Computed values

r2SCAN gives cleavage along a (111) plane decorated with Li interstitials in C (Fd$\bar{3}$m, no. 227) (4.56 Li atoms/nm² (1 per 4 primitive surface cells), charge-neutral supercell, cleaved between atomic layers 1.54 Å apart) a traction (at a rigid opening of 2.2 Å) of 3.88 GPa.
r2SCAN gives cleavage along a (100) plane doped with Pt at Ti sites in TiN (Fm$\bar{3}$m, no. 225) (Pt coverage 2.79 nm⁻², i.e. 1 per 4 surface primitive cells, neutral supercell, 2.12 Å interplanar spacing at the cut, both fracture faces terminated by Ti and N) a traction (at a rigid opening of 2.2 Å) of 3.20 GPa.
r2SCAN predicts that brittle cleavage parallel to the (100) crystallographic plane of BaF$_2$ (Fm$\bar{3}$m, no. 225) (fluorite type, cut sharing a single atomic layer between the two halves, F termination top and bottom) (remark: this cut was chosen for its relaxed work, and a flat one may break fewer bonds) has a traction (at a rigid opening of 1.05 Å) of 11.0 GPa, a traction (at a rigid opening of 1.4 Å) of 8.35 GPa, a traction (at a rigid opening of 1.9 Å) of 4.83 GPa, a traction (at a rigid opening of 2.6 Å) of 1.98 GPa and a traction (at a rigid opening of 3.6 Å) of 0.53 GPa.
r2SCAN gives cleavage along a (111) plane doped with Ir at Rh sites in Rh (Fm$\bar{3}$m, no. 225) (4.0 Ir atoms/nm² (1 per 4 primitive surface cells), charge-neutral supercell, cleaved between atomic layers 2.19 Å apart) a traction (at a rigid opening of 0.25 Å) of 31.0 GPa, a traction (at a rigid opening of 0.45 Å) of 35.9 GPa, a traction (at a rigid opening of 0.65 Å) of 33.6 GPa, a traction (at a rigid opening of 0.9 Å) of 27.3 GPa, a traction (at a rigid opening of 1.4 Å) of 15.1 GPa and a traction (at a rigid opening of 2.2 Å) of 4.71 GPa.